We ran HSE06@PBE on an isolated sheet of CaH$_2$O$_2$ (-1.5% biaxial strain in its plane) and found that its valence band maximum below the vacuum level is 6.3 eV.
When an isolated sheet of BiSnSbTe$_4$ is calculated with DFT-PBE, the valence band maximum below the vacuum level is 5.1 eV.
When an isolated sheet of BaSiCS (on the lattice of PbSiCS) is calculated with rev-vdW-DF2 (remark: doubtful), the valence band maximum below the vacuum level is 5.0 eV.
We ran DFT-r2SCAN on a sheet of SnZrS2Se2 and found that its valence band maximum below the vacuum level is 6.3 eV.
We ran rSCAN on an isolated sheet of Ge$_2$MoCrTe$_6$ (+2% uniaxial strain in its plane, at right angles to a shortest lattice vector) and found that its valence band maximum below the vacuum level is 5.3 eV.
We ran PBE+SOC on an isolated sheet of TiZrPtS$_6$ (+1.5% biaxial strain in its plane) and found that its valence band maximum below the vacuum level is 6.2 eV.
We ran DFT-PBEsol on an isolated sheet of ordered SiNCl$_{0.75}$Br$_{0.25}$ (remark: doubtful) and found that its valence band maximum below the vacuum level is 6.4 eV.
When an isolated sheet of Ta$_2$PdS$_5$ is calculated with DFT-r2SCAN, the valence band maximum below the vacuum level is 5.7 eV.
When an isolated sheet of NiO (+2.4% uniaxial strain in its plane, at right angles to a shortest lattice vector) is calculated with PBE+U (remark: doubtful), the valence band maximum below the vacuum level is 3.6 eV.
We ran DFT-PBE on an isolated sheet of ordered W$_{0.5}$Mo$_{0.5}$Se$_2$ and found that its valence band maximum below the vacuum level is 5.2 eV.
When an isolated sheet of ordered WSe$_{1.5}$S$_{0.5}$ is calculated with PW91 (remark: doubtful), the valence band maximum below the vacuum level is 5.5 eV.
We ran DFT-HSE06 on an isolated sheet of CdI$_2$ (+1.5% biaxial strain in its plane) and found that its valence band maximum below the vacuum level is 7.1 eV.
We ran DFT-PBE on a sheet of Sb2Te2S and found that its valence band maximum below the vacuum level is 5.0 eV.
When a sheet of Mo3SSe5 is calculated with DFT-PBE (remark: doubtful), the valence band maximum below the vacuum level is 5.3 eV.
We ran DFT-PBEsol on a sheet of HfSSe (-1% biaxial strain in its plane) and found that its valence band maximum below the vacuum level is 5.6 eV.
We ran DFT-PBEsol on an isolated sheet of CdBr$_2$ and found that its valence band maximum below the vacuum level is 7.2 eV.
We ran revTPSS on a sheet of GeSb2Se4 (remark: doubtful) and found that its valence band maximum below the vacuum level is 4.8 eV.
We ran DFT-r2SCAN on a sheet of ScGeBiS4 (remark: doubtful) and found that its valence band maximum below the vacuum level is 6.8 eV.
When a sheet of NbOBrI (+0.75% biaxial strain in its plane) is calculated with LAK, the valence band maximum below the vacuum level is 5.8 eV.
We ran DFT-PBE on an isolated sheet of GeSb$_2$STe$_3$ (remark: doubtful) and found that its valence band maximum below the vacuum level is 4.3 eV.
We ran HSE03 on an isolated sheet of ordered W$_{0.5}$Mo$_{0.5}$O$_3$ (+1.5% biaxial strain in its plane) (remark: doubtful) and found that its valence band maximum below the vacuum level is 9.2 eV.
We ran DFT (LDA) on a sheet of PtS2 and found that its valence band maximum below the vacuum level is 6.5 eV.
When an isolated sheet of ordered ZrSSe$_{0.5}$Te$_{0.5}$ is calculated with RPBE, the valence band maximum below the vacuum level is 5.5 eV.
When an isolated sheet of ordered W$_{0.5}$Mo$_{0.5}$S$_2$ (-0.75% biaxial strain in its plane) is calculated with DFT-PBEsol, the valence band maximum below the vacuum level is 5.8 eV.